According to GGA-PBEsol, Ta2NbGa2 in P4/mbm has a density of electronic states g(E) within roughly 0.2 eV on either side of the Fermi level of 0.340 states/eV per atom, a Hill shear modulus of 114.4 GPa, a Young's modulus E in the Hill approximation of 287.0 GPa, an elastic tensor component C11 of 331.8 GPa, an elastic tensor component C12 of 126.9 GPa and an elastic tensor component C13 of 135.2 GPa.